crystal, case, functional, remark, "transition-state destabilization relative to the clean surface, both energies referenced to the gas (positive = less stable) [eV]"
surface reaction MoCl_ad → Mo_ad + Cl_ad on Si/Mo(110) (Si precoverage 14.3 atoms nm⁻²), slab cell with a surface area of 1.12 nm², r2SCAN+rVV10//rev-vdW-DF2, "the same calculation in rev-vdW-DF2 missed its lab check on clean surfaces' barriers; the barrier may be too high, as the path starts above the reactants' lowest state; the surface itself rearranges", 0.01
reaction Rh(cod)(Cp)* + O* → Rh(cyclo[CCHCHCHCH])(cod)* + OH* on Rh(111) precovered with 7.6 O per nm², "1.57 nm² cell, cod: 1,5-cyclooctadiene", rev-vdW-DF2, "this method missed its lab check on clean surfaces' barriers; the layer rearranges into a higher form than its reference, and a lower one may exist; the search may have missed a lower arrangement of the layer; the clean surface's cell may differ in width", 0.48
the reaction H2* → 2 H* on Ru(0001) precovered with 2.5 chd per nm², "1.59 nm² cell, chd: 1,3-cyclohexadiene", RPBE//rev-vdW-DF2, the clean surface's cell may differ in width, 0.27
the reaction Cu(dmap)2* → Cu(dmap)* + dmap* on Al-terminated θ-CuAl2(001) precovered with 5.5 CH3 per nm², "1.83 nm² cell, dmap: 1-dimethylamino-2-propoxide", optB88-vdW//rev-vdW-DF2, "the same calculation in rev-vdW-DF2 missed its lab check on clean surfaces' barriers; the surface itself rearranges; the layer rearranges into a higher form than its reference, and a lower one may exist; it binds differently on the clean surface", 0.96
surface reaction Ir(CH2CHCH2)3(ads) → Ir(CH2CHCH2)2(CH2CHCH)(ads) + H(ads) on Al/Ir-terminated IrAl(110) initially covered with CH2CHCH2 at 2.8 per nm², slab cell with a surface area of 1.79 nm², optB88-vdW//rev-vdW-DF2, the same calculation in rev-vdW-DF2 missed its lab check on clean surfaces' barriers; the clean surface was searched harder than the layer; it binds differently on the clean surface, 0.24
elementary step Co(CO)3(NO)* → Co(CO)3* + NO* over the Si termination of CoSi2(111) in the presence of preadsorbed oxygen (2.7 atoms/nm²), slab cell with a surface area of 1.12 nm², RPBE//rev-vdW-DF2, the surface itself rearranges; the clean surface's value is doubtful; DFT didn't follow the whole path, 0.30
reaction Ir(EtCp)(chd)* + O* → Ir(cyclo[CH2CHCHCHCHCH])(EtCp)* + OH* on Ir(111) precovered with 7.4 O per nm², "1.61 nm² cell, chd: 1,3-cyclohexadiene", RPBE//rev-vdW-DF2, "the barrier may be too high, as the path starts above the reactants' lowest state; it binds differently on the clean surface; the clean surface's cell may differ in width", 0.30
reaction SiCl2SiCl3* → SiCl3* + SiCl2* on Si-terminated tetragonal MoSi2(112) precovered with 7.3 N per nm², slab cell with a surface area of 1.24 nm², rev-vdW-DF2, "this method missed its lab check on clean surfaces' barriers; the layer has a lower arrangement that the search missed; the surface itself rearranges; may include a further rebuilding of the surface; a lower path, on which other bonds change too, may exist; the clean surface's value is doubtful", 1.13